- a-InGaZnO4 model prepared by cooling at 270 K/ps, O atom (neighbours In at 2.05 Å (which has 5 O), In at 2.05 Å (5 O), In at 2.10 Å (6 O)), quenched structure 1, no defects, broadening of 1 eV, energy axis shifted so the ZnO peak matches experiment: r2SCAN with half a core hole (remark: not checked against measurements; a learned potential made the glass) peak cross-section of the O K-edge absorption (1st of 4 peaks) 0.68 Mb, peak cross-section of the O K-edge absorption (2nd of 4 peaks) 0.91 Mb, peak cross-section of the O K-edge absorption (3rd of 4 peaks) 0.80 Mb, peak cross-section of the O K-edge absorption (4th of 4 peaks) 0.57 Mb